DFT results

compound; space group; case; method; remark; result
orthorhombic CdBe3S3Se; No. 25; -3% uniaxial strain along [100]; DFT (PBEsol); -; "E_strain 6.225 meV/atom; uniaxial stress σ (positive in tension) -3.843 GPa"
Ga4P3As; P3m1; +1% biaxial strain in the (11-20) plane; GFN1-xTB (tight binding); -; "E_strain 1.892 meV/atom; direction-averaged in-plane stress σip (positive for tension) 1.323 GPa"
rhombohedral Ca3Sb2S4Te2; No. 166; +1.5% biaxial strain in the (0001) plane; rVV10; -; "E_strain 3.390 meV/atom; direction-averaged in-plane stress σip (positive for tension) 1.319 GPa"
cubic ScZrRhCu; No. 216; +2.25% biaxial strain in the (001) plane; PET-OMAD-S (machine-learned potential); -; "E_strain 7.307 meV/atom; direction-averaged in-plane stress σip (positive for tension) 3.157 GPa"
K3InI4; I4/mmm; +2% uniaxial strain along [100]; SevenNet-0 (machine-learned potential); -; "E_strain 1.293 meV/atom; uniaxial stress σ (positive in tension) 0.430 GPa"
rhombohedral Cs3K2AuSb2; No. 166; +2.4% biaxial strain in the (0001) plane; r2SCAN+D3(BJ); -; "E_strain 6.071 meV/atom; direction-averaged in-plane stress σip (positive for tension) 0.956 GPa"
monoclinic ordered Cu2Sn0.5Ge0.5S3; No. 8; +3% biaxial strain in the (100) plane; DFT (PBEsol); -; "E_strain 15.68 meV/atom; direction-averaged in-plane stress σip (positive for tension) 4.322 GPa"
rhombohedral barium bismuthate; No. 148; +2.25% biaxial strain in the (11-20) plane, other dimensions held; r2SCAN+rVV10; doubtful: the cells may differ in a second way, such as a distortion that only some of them made, so their differences needn't come from the stated change; E_strain 11.83 meV/atom
trigonal RbHgScF6; No. 149; +2.4% uniaxial strain along [11-20], other dimensions held; vdW-DF-C09; -; "E_strain 2.127 meV/atom; uniaxial stress σ (positive in tension) 1.539 GPa"
orthorhombic InGa2P2Sb; No. 44; -1.5% uniaxial strain along [010]; DFT (r2SCAN); -; "E_strain 1.887 meV/atom; uniaxial stress σ (positive in tension) -1.646 GPa"
orthorhombic hafnium germanate; No. 65; +1% biaxial strain in the (001) plane; rMS-RPBEl; -; "E_strain 1.700 meV/atom; direction-averaged in-plane stress σip (positive for tension) 3.251 GPa"
rhombohedral FrKI2; No. 166; +3% biaxial strain in the (0001) plane, other dimensions held; DFT (PBEsol); -; "E_strain 5.965 meV/atom; direction-averaged in-plane stress σip (positive for tension) 0.589 GPa"
cubic magnesium oxide; No. 225; +3% shear strain between [001] and [110]; DFT (PBEsol); -; "E_strain 3.796 meV/atom; shear stress τ 4.334 GPa"
FeSi-type ruthenium monosilicide; -; +1.5% biaxial strain in the (001) plane; DFT (r2SCAN); -; "E_strain 5.265 meV/atom; direction-averaged in-plane stress σip (positive for tension) 4.403 GPa"
chalcostibite copper antimony disulfide; -; -0.8% uniaxial strain along [010]; MACE-MPA-0 (machine-learned potential); -; "E_strain 0.246 meV/atom; uniaxial stress σ (positive in tension) -0.461 GPa"
YSc2InN4; P4/mmm; +2% biaxial strain in the (001) plane; DFT-LDA; -; "E_strain 11.56 meV/atom; direction-averaged in-plane stress σip (positive for tension) 7.460 GPa"